PBE predicts that a two-dimensional crystal of SnGeS₂TeSe has an electronic density of states near the Fermi level (within about 0.4 eV) of 0.233 states/eV per atom and an alloy formation energy referenced to the corresponding SnGeS₂Se₂ and SnGeS₂Te₂ sheets of 9.393 meV atom⁻¹. r2SCAN predicts that monoclinic Ta₂Nb₂AsP₃ (Cm) has an electronic density of states near the Fermi level (within about 0.4 eV) of 0.183 states/eV per atom. PBE predicts that substitutional bromine on the selenium site in a sheet of TiSSe (8.33% Br substitution) has an electronic density of states near the Fermi level (within about 0.4 eV) of 0.275 states/eV per atom. rSCAN gives trigonal InAlBAs₃ (P3m1) an electronic density of states near the Fermi level (within about 0.4 eV) of 0.047 states/eV per atom. r²SCAN+D3(BJ) predicts that a neutral tantalum monovacancy in 2H-tantalum(IV) selenide (P6₃/mmc) (24-atom simulation cell) (remark: doubtful) has an electronic density of states near the Fermi level (within about 0.4 eV) of 0.524 states/eV per atom. r2SCAN gives substitutional antimony on the tungsten site in WC-type tungsten mononitride (12.5% Sb substitution) an electronic density of states near the Fermi level (within about 0.4 eV) of 0.188 states/eV per atom. LDA predicts that trigonal WNbS₂Se₂ (P3m1) has an electronic density of states near the Fermi level (within about 0.4 eV) of 0.387 states/eV per atom. PBE gives the (010) facet of modderite (cobalt monoarsenide) (thickness t = 3.5 Å) an electronic density of states near the Fermi level (within about 0.4 eV) of 0.754 states/eV per atom, a spin polarisation near the Fermi level of -4.82 % and a highest spin moment of any atom of 0.110 Bohr magnetons. r2SCAN predicts that substitutional antimony on the tin site (next to 4 Si) in rhombohedral ordered Si₀.₅Ge₀.₃Sn₀.₂ (R3m) (16.7% Sb substitution) has an electronic density of states near the Fermi level (within about 0.4 eV) of 0.200 states/eV per atom. WC gives a neutral arsenic-on-aluminum antisite in monoclinic GaAl₂As₃ (gallium aluminum arsenide) (C2/m) (30-atom simulation cell) an electronic density of states near the Fermi level (within about 0.4 eV) of 0.414 states/eV per atom. PBE predicts that substitutional bismuth on the tungsten site in orthorhombic NbWCN (Pmm2) (12.5% Bi substitution) has an electronic density of states near the Fermi level (within about 0.4 eV) of 0.202 states/eV per atom. PBEsol predicts that substitutional aluminum on the silicon site (next to 3 Ge, 6 Si and 5 Ti) in orthorhombic ordered TiGe₀.₅Si₁.₅ (C222) (1 out of 12) has an electronic density of states near the Fermi level (within about 0.4 eV) of 0.399 states/eV per atom.